compound & case & method & remark & result \\
\hline
amorphous phase of In-Ga-Zn-O with 10:1:1 cation stoichiometry & O atom (of those within 4 Å) whose 1s level changes most at an O vacancy (charge 0) & DFT (r2SCAN) & such values missed their lab check; a learned potential made the glass; some sites may ionize in a larger cell; some sites aren't minima in HSE06; some sites include a lasting rearrangement of the glass & ¹⁷O NMR quadrupolar coupling magnitude abs(C_Q), averaged over 26 sites 3.59 MHz; 26-site minimum of the magnitude of C_Q = eQV_zz/h for O-17 1.10 MHz; ¹⁷O C_Q magnitude (max of 26 sites) 6.02 MHz; 1σ variation over 26 sites in the unsigned ¹⁷O NMR quadrupolar coupling C_Q 1.49 MHz; mean magnitude of the ¹⁷O quadrupolar coupling constant C_Q over the 4 sites coordinated by 2 In and 1 Ga 4.76 MHz; average absolute quadrupolar coupling constant C_Q of O-17, 6 sites bonded to 3 In 5.14 MHz \\
gallium zinc oxide (amorphous, 1 Ga per 1 Zn) & O atom (of those within 4 Å) whose 1s level changes most at an O vacancy (charge +2) & DFT (r2SCAN) & such values missed their lab check; a learned potential made the glass; most sites include a lasting rearrangement of the glass & ¹⁷O NMR quadrupolar coupling magnitude abs(C_Q), averaged over 36 sites 4.50 MHz; 36-site minimum of the magnitude of C_Q = eQV_zz/h for O-17 1.31 MHz; ¹⁷O C_Q magnitude (max of 36 sites) 6.68 MHz; 1σ variation over 36 sites in the unsigned ¹⁷O NMR quadrupolar coupling C_Q 1.51 MHz; mean magnitude of the ¹⁷O quadrupolar coupling constant C_Q over the 12 sites coordinated by 2 Ga and 1 Zn 5.55 MHz; mean magnitude of the ¹⁷O quadrupolar coupling constant C_Q over the 3 sites coordinated by 2 Ga and 2 Zn 3.46 MHz \\
amorphous In-Ga-Zn oxide (In:Ga:Zn = 3:1:2) & O atom (of those within 4 Å) whose 1s level changes most at an O vacancy holding two H (charge 0) & HSE06 on r2SCAN geometries & such values missed their lab check; a learned potential made the glass; some sites include a lasting rearrangement of the glass & ¹⁷O NMR quadrupolar coupling magnitude abs(C_Q), averaged over 8 sites 3.65 MHz; 8-site minimum of the magnitude of C_Q = eQV_zz/h for O-17 1.69 MHz; ¹⁷O C_Q magnitude (max of 8 sites) 6.22 MHz; 1σ variation over 8 sites in the unsigned ¹⁷O NMR quadrupolar coupling C_Q 1.53 MHz \\
glassy In2O3 & O atom (of those within 4 Å) whose 1s level changes most at an O vacancy (charge 0) & HSE06 on r2SCAN geometries & such values missed their lab check; a learned potential made the glass; most sites may ionize in a larger cell; some sites aren't minima in HSE06; some sites include a lasting rearrangement of the glass & ¹⁷O NMR quadrupolar coupling magnitude abs(C_Q), averaged over 21 sites 3.69 MHz; 21-site minimum of the magnitude of C_Q = eQV_zz/h for O-17 1.47 MHz; ¹⁷O C_Q magnitude (max of 21 sites) 6.13 MHz; 1σ variation over 21 sites in the unsigned ¹⁷O NMR quadrupolar coupling C_Q 1.42 MHz; average absolute quadrupolar coupling constant C_Q of O-17, 8 sites bonded to 3 In 5.09 MHz; average absolute quadrupolar coupling constant C_Q of O-17, 13 sites bonded to 4 In 2.82 MHz \\
amorphous phase of In-Ga-Zn-O with 3:1:1 cation stoichiometry & hydroxyl's O at interstitial H (charge -1; with two electrons trapped on metals) & LAK on r2SCAN geometries & such values missed their lab check; a learned potential made the glass; most sites may ionize in a larger cell; some sites aren't minima in HSE06; most sites include a lasting rearrangement of the glass; most sites are probably less stable than at charge +1 & mean magnitude of the ¹⁷O quadrupolar coupling constant C_Q over the 4 sites coordinated by 1 In and 2 Zn 4.55 MHz \\